First-principles data

- Ba2GeO4 (barium orthogermanate) in #70: SCAN+rVV10 mh* (harmonic average over directions) 2.023 mₑ
- Ca4N2BrI in R-3m: PBEsol mh* (harmonic average over directions) 0.587 mₑ, Hill shear modulus 37.71 GPa, E_VRH 93.02 GPa, elastic stiffness c11 123.4 GPa, elastic stiffness c12 36.72 GPa
- PbCd2Se3 in #44: LDA (remark: doubtful) mh* (harmonic average over directions) 0.890 mₑ
- LuAuSTe in R-3m: r2SCAN+D3(BJ) (remark: doubtful: the gap is so narrow that the bands may be inverted) mh* (harmonic average over directions) 0.064 mₑ
- Rb2SeO2F4 in #139: r2SCAN+D3(BJ) (remark: doubtful) mh* (harmonic average over directions) 5.694 mₑ
- Mg3Ga2O6 in #160: PBEsol (remark: doubtful) mh* (harmonic average over directions) 2.571 mₑ
- Na2Al2S3Se in C2: r2SCAN (remark: doubtful) mh* (harmonic average over directions) 1.738 mₑ
- RbCl2F in #123: BEEF-vdW (remark: doubtful) mh* (harmonic average over directions) 2.860 mₑ